First-principles data

crystal; space group; system; functional; remark; formation energy [eV]
rhombohedral ordered Ga0.75Al0.25As; R3m; neutral Al-site vacancy (V(Al)), supercell size: 32 atoms, reference: pure elements; PET-OMat-S (machine-learned potential); -; 3.37
cubic MgIr2Si; Fm-3m; neutral Mg-on-Si antisite defect (Mg(Si)), supercell size: 32 atoms, reference: pure elements; r2SCAN; -; -0.93
MoSTe; -; neutral Te vacancy in a sheet, 36-atom cell, from the pure elements; MACE-MPA-0 (machine-learned potential); -; 1.22
SnSiO4; P-421m; neutral O vacancy (3-fold site), 24-atom cell, from the pure elements; SevenNet-l3i5 (machine-learned potential); -; 3.79
Ti5NbRu6; I4/mmm; neutral Ti-on-Ru antisite (next to 2 Nb and 6 Ti), 24-atom cell, from the pure elements; r2SCAN; -; 1.32
trigonal HfZrTiN3; P3m1; neutral B interstitial (B(i)), supercell size: 24 atoms, reference: pure elements; r2SCAN; -; 6.17
monoclinic WSSe; Pm; neutral Se-site vacancy (V(Se)) (site 4 of 4), supercell size: 24 atoms, reference: pure elements; optB88-vdW; doubtful: it includes the strain energy of another functional's geometry; 2.45
monoclinic ordered Mg0.4Cd0.4Zn0.2Te; Cm; neutral Cd-site vacancy (V(Cd)) (site 1 of 2), supercell size: 30 atoms, reference: pure elements; PBEsol+D3; doubtful: it includes the strain energy of another functional's geometry; 2.81
hexagonal ordered W0.5Mo0.5N; P6_3/mmc; neutral Mo-on-W antisite defect (Mo(W)), supercell size: 32 atoms, reference: pure elements; PET-OMat-S (machine-learned potential); -; -0.55
GeSb2SeTe3; -; neutral Se-on-Sb antisite defect (Se(Sb)) (site 1 of 2) in a sheet, supercell size: 28 atoms, reference: pure elements; LDA; doubtful: it includes the strain energy of another functional's geometry; 0.99
triclinic ordered Sb2Se1.5Te1.5; P1; neutral Sb-site vacancy (V(Sb)) (site 3 of 4), supercell size: 30 atoms, reference: pure elements; PET-OMAD-S+D3(BJ) (machine-learned potential); -; 1.24
tetragonal In3P2As; I-4m2; neutral O interstitial (O(i)), supercell size: 30 atoms, reference: pure elements; PBE; -; -1.40